DFT (PBEsol) gives Y4IrSe3 (space group Cmmm) (on the lattice of Y4IrS3) a calculated bandgap energy of 0.0 eV.
r2SCAN meta-GGA predicts that Li3POSe3 (space group Cm) has a calculated bandgap energy of 2.6 eV.
HSE06 hybrid DFT gives SnGe2SiS8 (space group P-4) a calculated bandgap energy of 3.5 eV.
DSH predicts that C23H12F3NO6Te4 (space group P-1) has a calculated bandgap energy of 2.1 eV.
HISS predicts that ZnCdMnNbO6 (space group P1) (spins alternating (001) planes) has a calculated bandgap energy of 4.1 eV.
DFT-LDA predicts that InAlAu10Mn2 (space group I4/mmm) (spin-paired calculation) has a calculated bandgap energy of 0.0 eV.
HSE06@PBE predicts that an ultrathin sheet of BiOI has a calculated bandgap energy of 2.3 eV.
OFR2 predicts that SrPdNi4 (space group P-6m2) has a calculated bandgap energy of 0.0 eV.
optB88-vdW+SOC gives L12 Fe3Ga (space group Pm-3m) (+2% uniaxial strain along [110]) a calculated bandgap energy of 0.0 eV.
HSE06 hybrid DFT gives Zn2CdSTe2 (space group C222) ((001) plane strained biaxially by +2%) a calculated bandgap energy of 0.7 eV.
SCAN+rVV10 gives FeCrNb4B4 (space group P4/m) a calculated bandgap energy of 0.0 eV.
HSE06 hybrid DFT gives Sc2C (space group P-3m1) (pressurized to 4 GPa) a calculated bandgap energy of 0.0 eV.